Computed values

We ran SCAN on Ba2TiSnO6 (P4/mmm) (+2.4% uniaxial strain along [001]) and found that its average electron effective mass is 0.39 m_e.
We ran GLLB-SC on hexagonal Rb3Sb and found that its average electron effective mass is 0.25 m_e.
We ran PBE on monoclinic In2Ge2O7 (ε = +1.6% along [100], all other strain components zero) and found that its average electron effective mass is 0.22 m_e.
When NaYGe2O6 (P4/mmm, #123) is calculated with revPBE, the average electron effective mass is 0.21 m_e.
We ran PBEsol on Mg10SSe8Te (Cm) and found that its average electron effective mass is 0.19 m_e.
We ran PBE on Mg2ZnO3 (C2/m) and found that its average electron effective mass is 0.29 m_e.
When Mg2Hg3STe4 (Cm, #8) is calculated with PBE (remark: doubtful: the gap is so narrow that the bands may be inverted), the average electron effective mass is 0.04 m_e.
When KLaZr2O6 (I-42m, #121) (under biaxial strain of +2.4% in the (001) plane, other dimensions fixed) is calculated with PBEsol, the average electron effective mass is 1.42 m_e.
When LiVO3 (R-3) is calculated with vdW-DF-cx (remark: doubtful), the average electron effective mass is 2.29 m_e.
When YIn5N6 (P-3m1, #164) is calculated with LDA, the average electron effective mass is 0.09 m_e.
When In3P2As (I-4m2, #119) ((100) plane strained biaxially by -0.8%) is calculated with PBEsol (remark: doubtful: the gap is so narrow that the bands may be inverted), the average electron effective mass is 0.02 m_e.
We ran LDA on half-Heusler ScPtSb (F-43m) and found that its average electron effective mass is 0.11 m_e.
We ran PBEsol on TiMoN2O2 (C2/m) (+0.5% biaxial strain in the (010) plane) and found that its average electron effective mass is 0.86 m_e.
When LiInPI (R3m) is calculated with PBEsol, the average electron effective mass is 0.40 m_e.
When BiFe2AlO6 (R3, #146) ((0001) plane strained biaxially by -0.8%) is calculated with SCAN, the average electron effective mass is 1.80 m_e.
We ran PBEsol on Cd2InAl3O8 (Cm, #8) and found that its average electron effective mass is 0.27 m_e.